First-principles data

r2SCAN+rVV10 run on Sr2MnAs2 (space group #72), calculated at 300 K finished: wavenumber below which modes carry 50% of the heat in a polycrystal with 100 nm grains = 59 1/cm, wavenumber below which modes carry 90% of the heat in a polycrystal with 100 nm grains = 128 1/cm
DFT-r2SCAN run on Sc2Zr5O13 (space group #146), calculated at 300 K finished: wavenumber below which modes carry 50% of the heat in a polycrystal with 100 nm grains = 55 1/cm, wavenumber below which modes carry 90% of the heat in a polycrystal with 100 nm grains = 324 1/cm
r2SCAN+U run on Ba3MnRu2O9 (space group P-3m1), at 300 K finished: wavenumber below which modes carry 50% of the heat in a polycrystal with 100 nm grains = 81 1/cm, wavenumber below which modes carry 90% of the heat in a polycrystal with 100 nm grains = 208 1/cm
DFT-r2SCAN run on Ca3RuO6 (space group R-3), at 600 K finished: wavenumber below which modes carry 50% of the heat in a polycrystal with 100 nm grains = 71 1/cm, wavenumber below which modes carry 90% of the heat in a polycrystal with 100 nm grains = 205 1/cm
DFT-r2SCAN run on Cs2Ni3S4 (space group #69), calculated at 300 K finished: wavenumber below which modes carry 50% of the heat in a polycrystal with 100 nm grains = 101 1/cm, wavenumber below which modes carry 90% of the heat in a polycrystal with 100 nm grains = 182 1/cm
r2SCAN+rVV10 run on ZnIn2TeS3 (space group P2/m), at 300 K finished: wavenumber below which modes carry 50% of the heat in a polycrystal with 100 nm grains = 44 1/cm, wavenumber below which modes carry 90% of the heat in a polycrystal with 100 nm grains = 95 1/cm
DFT-r2SCAN run on Ag2Ga2GeO6 (space group #12), calculated at 300 K finished: wavenumber below which modes carry 50% of the heat in a polycrystal with 100 nm grains = 114 1/cm, wavenumber below which modes carry 90% of the heat in a polycrystal with 100 nm grains = 248 1/cm
r2SCAN+U run on Ba3MnSb2O9 (space group P-3m1), at 300 K finished: wavenumber below which modes carry 50% of the heat in a polycrystal with 100 nm grains = 80 1/cm, wavenumber below which modes carry 90% of the heat in a polycrystal with 100 nm grains = 301 1/cm
r2SCAN+U run on ZnCoO3 (space group #15), calculated at 300 K finished: wavenumber below which modes carry 50% of the heat in a polycrystal with 100 nm grains = 73 1/cm, wavenumber below which modes carry 90% of the heat in a polycrystal with 100 nm grains = 212 1/cm
DFT-r2SCAN run on MnFe3Te4 (space group #8), calculated at 300 K finished: wavenumber below which modes carry 50% of the heat in a polycrystal with 100 nm grains = 34 1/cm, wavenumber below which modes carry 90% of the heat in a polycrystal with 100 nm grains = 60 1/cm
DFT-r2SCAN run on olivine-type NaGdGeO4, calculated at 600 K finished: wavenumber below which modes carry 50% of the heat in a polycrystal with 100 nm grains = 61 1/cm, wavenumber below which modes carry 90% of the heat in a polycrystal with 100 nm grains = 215 1/cm
r2SCAN+U run on Cr4OF11 (space group C2), at 300 K finished: wavenumber below which modes carry 50% of the heat in a polycrystal with 100 nm grains = 100 1/cm, wavenumber below which modes carry 90% of the heat in a polycrystal with 100 nm grains = 229 1/cm